At the r2SCAN level, CuZnW2O8 (P1) shows a shear modulus of 53 GPa and a Young's modulus of 139 GPa.
According to a search for hops corrected in HSE06 (with a learned potential, which alone relaxed some or all structures), LiCuIn2Te4 (I-4) (ion: Li, by: interstitial, directions: 1) has a migration barrier for interstitial Li along the easiest path, by HSE06 of 0.34 eV.
According to phonons alone in r²SCAN, at 300 K, hexagonal CdPdSm (P-62m) has a mean free path of electrons at 300 K in r2SCAN, with any correction for spin-orbit coupling of 4.0 nm and a phonon-limited resistivity at 300 K in r2SCAN, with any correction for spin-orbit coupling of 52.32 μΩ cm.
At the r2SCAN level, orthorhombic Zn2Na2Si2O7 (Ama2) shows a density of 3.59 g/cm³, an energy above competing phases of -5 meV/atom and a cohesive energy of 5.05 eV/atom.